Computed values

- WMoGeSi3 (Cmcm), (010) surface, 7.9 Å film: HISS N(E) within ~0.2 eV of E$_F$ 0.201 states/eV per atom